DD-PBE0 on HSE06 geometries gives a complex of the O vacancy and a La substitutional on Hf in ZrHfO$_4$ (Pc) (polar orthorhombic phase, Hf and Zr in alternate (001) planes, charge 0, spin 1/2, on the O site with 2 Hf and 1 Zr at a mean 2.11 Å, about C1 symmetry, nucleus: O with 2 Hf at 2.08 to 2.33 Å and 2 Zr at 2.17 to 2.23 Å, 2.23 Å from the atom with the most spin) (remark: the sign means little, as η is near 1) a quadrupole coupling eQVzz/h of ¹⁷O of -0.94 MHz.